Simulation summary

O on Ru/Pd/Ru(0001) (ε = +2%)
functional: the mean of r2SCAN and BEEF-vdW
O adsorption energy at 1/4 ML: -3.29 eV
O adsorption energy from 1/4 to 1/2 ML: -2.81 eV
O adsorption energy from 1/2 to 1 ML: -2.13 eV
change in work function at 1/4 ML: 0.04 eV
upright O vibration at 1/4 ML: 435 cm⁻¹
energy of swapping the top two layers under oxygen: 0.057 eV/atom

O/Mo(110) adsorption system
functional: r2SCAN (VASP)
O adsorption energy at 1/4 ML: -4.31 eV
change in work function at 1/4 ML: 0.09 eV
upright O vibration at 1/4 ML: 491 cm⁻¹

oxygen adsorbed on Re(0001) strained by +1.5%
functional: BEEF-vdW (Quantum ESPRESSO, free layers: 2, layers: 6)
O adsorption energy at 1/4 ML: -3.75 eV
O adsorption energy from 1/4 to 1/2 ML: -3.62 eV
change in work function at 1/4 ML: 0.17 eV
upright O vibration at 1/4 ML: 503 cm⁻¹

oxygen on Tc(0001)
functional: PET-MAD (a learned potential)
O adsorption energy at 1/4 ML: -4.74 eV
O adsorption energy from 1/4 to 1/2 ML: -4.41 eV
O adsorption energy from 1/2 to 1 ML: -4.00 eV
upright O vibration at 1/4 ML: 517 cm⁻¹

oxygen chemisorbed on a one-atom-thick beryllium overlayer on the (111) face of copper at -3 percent strain
functional: PET-MAD (a learned potential)
O adsorption energy at 1/4 ML: -5.49 eV
O adsorption energy from 1/4 to 1/2 ML: -6.26 eV
O adsorption energy from 1/2 to 1 ML: -6.13 eV
upright O vibration at 1/4 ML: 404 cm⁻¹

oxygen adsorbed on a Pb bilayer on Y(0001) at a strain of +5.5%
functional: BEEF-vdW (Quantum ESPRESSO, free layers: 2, layers: 4, spin orbit: False)
O adsorption energy at 1/4 ML: -1.83 eV
change in work function at 1/4 ML: 0.098 eV
upright O vibration at 1/4 ML: 199 cm⁻¹

O adlayer on a monolayer Fe film on the Ni(111) substrate
functional: the mean of r2SCAN and BEEF-vdW
O adsorption energy at 1/4 ML: -3.15 eV
O adsorption energy from 1/4 to 1/2 ML: -2.03 eV
O adsorption energy from 1/2 to 1 ML: -1.20 eV
upright O vibration at 1/4 ML: 532 cm⁻¹
energy of swapping the top two layers under oxygen: 0.25 eV/atom

oxygen adsorbed on Pd(111) strained by -4.5%
functional: HSE06 (VASP, free layers: 2, layers: 4)
O adsorption energy at 1/4 ML: -0.567 eV
change in work function at 1/4 ML: 0.67 eV

O adlayer on a monolayer Zn film on the Ir(111) substrate
functional: PET-MAD (a learned potential)
O adsorption energy at 1/4 ML: -3.30 eV
O adsorption energy from 1/4 to 1/2 ML: -2.88 eV
O adsorption energy from 1/2 to 1 ML: -0.455 eV
upright O vibration at 1/4 ML: 406 cm⁻¹

oxygen adsorbed on Ir(111) strained by +5%
functional: r2SCAN (our DFT code, free layers: 2, layers: 4)
O adsorption energy at 1/4 ML: -2.47 eV
change in work function at 1/4 ML: -0.07 eV
upright O vibration at 1/4 ML: 409 cm⁻¹

oxygen on Ti(0001) at -4.8% strain
functional: HSE06 (our DFT code)
O adsorption energy at 1/4 ML: -6.49 eV
change in work function at 1/4 ML: -0.17 eV

oxygen on a monolayer of Mo on Ta on Mo(110) at +6% strain
functional: PET-MAD (a learned potential)
O adsorption energy at 1/4 ML: -5.28 eV
O adsorption energy from 1/4 to 1/2 ML: -4.89 eV
O adsorption energy from 1/2 to 1 ML: -4.34 eV
upright O vibration at 1/4 ML: 413 cm⁻¹

oxygen on Rh(111)
functional: BEEF-vdW (VASP)
O adsorption energy at 1/4 ML: -1.69 eV
change in work function at 1/4 ML: 0.75 eV
upright O vibration at 1/4 ML: 454 cm⁻¹

oxygen on a monolayer of Re on Ir on Pd(111) at -4% strain
functional: r2SCAN (VASP, four layers)
O adsorption energy at 1/4 ML: -3.22 eV
O adsorption energy from 1/4 to 1/2 ML: -3.16 eV
O adsorption energy from 1/2 to 1 ML: -2.89 eV
change in work function at 1/4 ML: 0.02 eV
upright O vibration at 1/4 ML: 573 cm⁻¹

O/Zr(0001) adsorption system
functional: PET-MAD (a learned potential)
O adsorption energy at 1/4 ML: -7.13 eV
O adsorption energy from 1/4 to 1/2 ML: -6.78 eV
O adsorption energy from 1/2 to 1 ML: -6.63 eV
upright O vibration at 1/4 ML: 453 cm⁻¹

oxygen adsorbed on V(110) strained by -2%
functional: r2SCAN (our DFT code, free layers: 2, layers: 4, vacuum ang: 18)
O adsorption energy at 1/4 ML: -5.32 eV
O adsorption energy from 1/4 to 1/2 ML: -4.68 eV
O adsorption energy from 1/2 to 1 ML: -3.59 eV
change in work function at 1/4 ML: -0.35 eV
upright O vibration at 1/4 ML: 509 cm⁻¹